Computed values

monoclinic SrBi$_2$O$_4$ (100) grown on pyrochlore-type La$_2$Zr$_2$O$_7$ (110) was studied in r2SCAN+rVV10, where its work of interfacial separation equals 0.482 J/m², its shortest interatomic distance across the interface equals 2.26 Å and its interfacial dipole shift equals -0.601 eV.
the ZnTe$_{0.5}$Se$_{0.5}$–CdSe$_{0.125}$S$_{0.875}$ heterointerface grown on InP(001) was studied in HSE06 + SOC, where its CBO (second layer relative to the first layer) equals -0.952 eV, its VBO (first layer relative to the second layer) equals 0.982 eV, its calculated energy gap of the first layer equals 1.94 eV and its calculated energy gap of the second layer equals 1.97 eV.
Within r2SCAN+rVV10, Fm-3m Cu(100) on F-43m ZnS(100) is found to have a shortest interatomic distance across the interface of 2.20 Å and an interfacial dipole shift of -2.07 eV.
Within r2SCAN meta-GGA, Nb$_5$Sn (space group Cmmm) (partner: MgO(001), face: (0 0 1)) is found to have an adhesion energy per unit area on MgO(001) from r2SCAN DFT of 0.90 J/m².
Within r2SCAN+rVV10, Ir (111) bonded to Li$_2$O (111) (antifluorite type) (remark: this method failed a lab check: a work of adhesion's change between two substrates) is found to have a work of separation (WoS) of 0.810 J/m², a work of adhesion (lesser of the work of separation and twice the metal surface energy) of 0.809 J/m² and a contact angle of 136 deg.
hexagonal Nd (0001) grown on hexagonal ZnO (0001)B, coincidence cell 2 was studied in r2SCAN+rVV10 (remark: this method failed a lab check: work of separation), where its work of interfacial separation equals 3.35 J/m².
hexagonal BN (0001) on monoclinic MgGeO$_3$ (110) was studied in r2SCAN+rVV10 with HSE06 band edges, where its VBO (film relative to the substrate) equals 1.31 eV and its CBO (film relative to the substrate) equals 2.24 eV.
the face-centered cubic Ag (100)/rhombohedral Ca$_2$AsI (10$\bar{1}$4) contact, coincidence cell 3 was studied in r2SCAN+rVV10 with HSE06 band edges (remark: this method failed a lab check: a barrier's change between two metals on one substrate), where its barrier height Φ$_{Bn}$ equals 1.01 eV and its barrier height Φ$_{Bp}$ equals 1.09 eV.
Sb (0001) bonded to Al-ended V$_2$AlC (0001) (211 MAX type) was studied in r2SCAN+rVV10, where its work of separation (WoS) equals 0.900 J/m², its work of adhesion (lesser of the work of separation and twice the metal surface energy) equals 0.601 J/m², its contact angle equals 0 deg and its interface spacing equals 2.42 Å.
Within r2SCAN+rVV10, hexagonal Cr$_2$AlC (0001) grown on hexagonal CaAgP (10$\bar{1}$0) (remark: this method failed a lab check: work of separation) is found to have a work of interfacial separation of 3.22 J/m².
trigonal SrZn$_2$As$_2$ (0001) grown on hexagonal MoSe$_2$ (0001) was studied in r2SCAN+rVV10, where its work of interfacial separation equals 0.373 J/m², its shortest interatomic distance across the interface equals 2.92 Å and its interfacial dipole shift equals 0.109 eV.
Within r2SCAN+rVV10 with HSE06 band edges, the tetragonal SrGa$_4$ (103)/tetragonal BaAl$_2$Te$_4$ (100) contact (remark: this method failed a lab check: a barrier's change between two metals on one substrate) is found to have a barrier height Φ$_{Bn}$ of 0.343 eV and a barrier height Φ$_{Bp}$ of 1.67 eV.